Computed values

crystal & space group & case & functional & remark & result \\
\hline
FeSi-type RuSi & P213 & Si vacancy & r2SCAN with HSE06 band edges & further charges may be stable & number of unpaired electrons in the -1 charge state 1; number of unpaired electrons in the -3 charge state 1 \\
alpha-GeTe & R3m & Al on Ge's site & r2SCAN+rVV10 with HSE06 band edges & - & number of unpaired electrons in the +1 charge state 0.00; number of unpaired electrons in the 0 charge state 1; number of unpaired electrons in the -1 charge state 0.00 \\
AgAlGe2O6 & C2/c & Ga on Ge's site & r2SCAN with HSE06 band edges & further charges may be stable & number of unpaired electrons in the 0 charge state 1; number of unpaired electrons in the -1 charge state 0.00 \\
AgC6F5 & Cmcm & S on F's site, site 8g at 0.24 0.4 0.25 & r2SCAN+rVV10 with HSE06 band edges & - & number of unpaired electrons in the 0 charge state 1; number of unpaired electrons in the -1 charge state 0.00 \\
chalcopyrite MgGeP₂ & - & point defect P_{Ge} & r2SCAN with HSE06 band edges & - & number of unpaired electrons in the +1 charge state 0.00; number of unpaired electrons in the 0 charge state 1; number of unpaired electrons in the -1 charge state 0.00 \\
Sc₄C₃ & I4̄3d, No. 220 & point defect Scᵢ & r2SCAN with HSE06 band edges & further charges may be stable & number of unpaired electrons in the +3 charge state 0.00; number of unpaired electrons in the +2 charge state 1; number of unpaired electrons in the +1 charge state 0.00; number of unpaired electrons in the 0 charge state 1 \\
Nb₂P₄O₁₅ & P2₁, No. 4 & point defect F_{O}, site 2a at 0.16 0.21 0.32 & r2SCAN with HSE06 band edges & further charges may be stable & number of unpaired electrons in the +1 charge state 0.00; number of unpaired electrons in the 0 charge state 1 \\
TiSiO₄ & F4̄3m, No. 216 & point defect Al_{Ti} & r2SCAN with HSE06 band edges & further charges may be stable & number of unpaired electrons in the 0 charge state 1; number of unpaired electrons in the -1 charge state 0.00 \\
GeAsSe & Pnna & F on Se's site & r2SCAN+rVV10 with HSE06 band edges & - & number of unpaired electrons in the +1 charge state 0.00; number of unpaired electrons in the 0 charge state 1; number of unpaired electrons in the -1 charge state 0.00 \\
HfCa₂O₄ & Pbam, No. 55 & point defect F_{O}, site 4h at 0.14 0.81 0.5 & r2SCAN with HSE06 band edges & further charges may be stable & number of unpaired electrons in the +1 charge state 0.00; number of unpaired electrons in the 0 charge state 1 \\
Ca4Bi2O & I4/mmm & Sn on Bi's site & r2SCAN+rVV10 with HSE06 band edges & - & number of unpaired electrons in the 0 charge state 1; number of unpaired electrons in the -1 charge state 0.00 \\
BaGe₂O₅ & Cmce, No. 64 & point defect V_{Ba} & r2SCAN with HSE06 band edges & - & number of unpaired electrons in the +1 charge state 1; number of unpaired electrons in the 0 charge state 0.00; number of unpaired electrons in the -1 charge state 1; number of unpaired electrons in the -2 charge state 0.00 \\
IrRhTi₂As₂ & Pm, No. 6 & point defect V_{Rh}, site 1a at 0.19 0 0.56 & r2SCAN with HSE06 band edges & - & number of unpaired electrons in the +1 charge state 0.00; number of unpaired electrons in the 0 charge state 1 \\
SnBa₅Te₆ & C2/m, No. 12 & point defect Sb_{Sn} & r2SCAN+rVV10 with HSE06 band edges & further charges may be stable & number of unpaired electrons in the +1 charge state 0.00; number of unpaired electrons in the -1 charge state 0.00; number of unpaired electrons in the -2 charge state 1; number of unpaired electrons in the -3 charge state 0.00 \\
Mg3HgSe4 & P-43m & Mg vacancy & r2SCAN+rVV10 with HSE06 band edges & - & number of unpaired electrons in the +3 charge state 1; number of unpaired electrons in the +2 charge state 0.00; number of unpaired electrons in the 0 charge state 0.00; number of unpaired electrons in the -1 charge state 1; number of unpaired electrons in the -2 charge state 0.00 \\
TmNa₂RbF₆ & R3, No. 146 & point defect Fᵢ & r2SCAN with HSE06 band edges & - & number of unpaired electrons in the +1 charge state 0.00; number of unpaired electrons in the 0 charge state 1; number of unpaired electrons in the -1 charge state 0.00 \\
BiLaO₄ & C2/c, No. 15 & point defect Bi_{La} & r2SCAN with HSE06 band edges & further charges may be stable & number of unpaired electrons in the +2 charge state 0.00; number of unpaired electrons in the +1 charge state 1; number of unpaired electrons in the 0 charge state 0.00 \\
Sr₃P₄ & Fdd2, No. 43 & point defect N_{P}, site 16b at 0.09 0.17 0.99 & r2SCAN+rVV10 with HSE06 band edges & - & number of unpaired electrons in the +2 charge state 0.00; number of unpaired electrons in the +1 charge state 1; number of unpaired electrons in the 0 charge state 0.00 \\
BeCdSn2As4 & I-4 & Cd on Sn's site, site 2b at 0 0 0.5 & r2SCAN+rVV10 with HSE06 band edges & further charges may be stable & number of unpaired electrons in the -1 charge state 1; number of unpaired electrons in the -2 charge state 0.00 \\
ordered Sn₀.₂₅Ge₀.₇₅O₂ & Immm, No. 71 & point defect Al_{Sn} & r2SCAN with HSE06 band edges & further charges may be stable & number of unpaired electrons in the 0 charge state 1; number of unpaired electrons in the -1 charge state 0.00 \\
Pr₄Na₅Si₄O₁₆F & I4̄, No. 82 & point defect V_{Si} & r2SCAN with HSE06 band edges & - & number of unpaired electrons in the +3 charge state 1; number of unpaired electrons in the +2 charge state 0.00; number of unpaired electrons in the +1 charge state 1; number of unpaired electrons in the 0 charge state 0.00; number of unpaired electrons in the -1 charge state 1; number of unpaired electrons in the -2 charge state 0.00 \\
rutile SnO2 & P42/mnm & B on Sn's site & r2SCAN with HSE06 band edges & - & number of unpaired electrons in the +3 charge state 0.00; number of unpaired electrons in the +2 charge state 1; number of unpaired electrons in the 0 charge state 1; number of unpaired electrons in the -1 charge state 0.00 \\
WLu₂O₆ & P2/c, No. 13 & point defect F_{O}, site 4g at 0.01 0.14 0.89 & r2SCAN with HSE06 band edges & further charges may be stable & number of unpaired electrons in the +1 charge state 0.00; number of unpaired electrons in the 0 charge state 1 \\
ordered CdSe₀.₂₅S₀.₇₅ & Pmn2₁, No. 31 & point defect V_{Cd}, site 2a at 0 0.16 0 & r2SCAN+rVV10 with HSE06 band edges & further charges may be stable & number of unpaired electrons in the +2 charge state 0.00; number of unpaired electrons in the -1 charge state 1; number of unpaired electrons in the -2 charge state 0.00 \\
ErNaO₂ & C2/c, No. 15 & point defect Oᵢ & r2SCAN with HSE06 band edges & - & number of unpaired electrons in the +1 charge state 1; number of unpaired electrons in the 0 charge state 0.00; number of unpaired electrons in the -1 charge state 1; number of unpaired electrons in the -2 charge state 0.00 \\
diamond (C) & - & point defect Sb_{C} & r2SCAN with HSE06 band edges & further charges may be stable & number of unpaired electrons in the +1 charge state 0.00; number of unpaired electrons in the 0 charge state 1 \\
MgGe₂O₅ & P1̄, No. 2 & point defect Mg_{Ge}, site 1b at 0 0 0.5 & r2SCAN with HSE06 band edges & - & number of unpaired electrons in the +1 charge state 1; number of unpaired electrons in the 0 charge state 0.00; number of unpaired electrons in the -1 charge state 1; number of unpaired electrons in the -2 charge state 0.00 \\
ordered CuGaTe₀.₅S₁.₅ & C2, No. 5 & point defect V_{Ga} & r2SCAN with HSE06 band edges & further charges may be stable & number of unpaired electrons in the +1 charge state 0.00; number of unpaired electrons in the -2 charge state 1; number of unpaired electrons in the -3 charge state 0.00 \\
AgMg2InTe4 & I-42m & Mg on Ag's site & r2SCAN+rVV10 with HSE06 band edges & further charges may be stable & number of unpaired electrons in the +1 charge state 0.00; number of unpaired electrons in the 0 charge state 1 \\
delta-GaSe & P6₃mc, No. 186 & point defect Cl_{Se}, site 2a at 0 0 0.36 & r2SCAN+rVV10 with HSE06 band edges & - & number of unpaired electrons in the +1 charge state 0.00; number of unpaired electrons in the 0 charge state 1; number of unpaired electrons in the -1 charge state 0.00 \\
MgSrSbF & P4/nmm, No. 129 & point defect Co_{Mg} & r2SCAN with HSE06 band edges & further charges may be stable & number of unpaired electrons in the 0 charge state 3; number of unpaired electrons in the -1 charge state 2 \\
luzonite-type In₀.₇₅Ga₀.₂₅As & P4̄3m, No. 215 & point defect Co_{Ga} & r2SCAN+rVV10 with HSE06 band edges & further charges may be stable & number of unpaired electrons in the -1 charge state 3 \\